Simulation summary

When orthorhombic Al6 Co5 Rh1 (Cmmm, orthorhombic) is calculated with r2SCAN, the theoretical band gap is 0.0 eV. We ran HSE06 on monoclinic ordered Bi$_2$Te$_{2.5}$S$_{0.5}$ (Cm, monoclinic) and found that its theoretical band gap is 0.8 eV. We ran r2SCAN+U on II-NaFeP$_2$O$_7$ and found that its theoretical band gap is 3.0 eV. We ran HSE06 on monoclinic Ga1 O2 P1 S2 (C2, monoclinic) and found that its theoretical band gap is 4.2 eV. We ran HSE06 on rhombohedral Al1 F6 La1 (R$\bar{3}$m, rhombohedral) and found that its theoretical band gap is 8.7 eV. We ran r2SCAN+rVV10 on tetragonal Bi4 Zr5 (I4/m, tetragonal) and found that its theoretical band gap is 0.0 eV. We ran HSE06 on monoclinic Ba2 Bi3 Ca2 (C2/m, monoclinic) and found that its theoretical band gap is 0.9 eV. We ran r2SCAN on triclinic Fr4 O7 Pd1 Si2 (P$\bar{1}$, triclinic) and found that its theoretical band gap is 2.4 eV.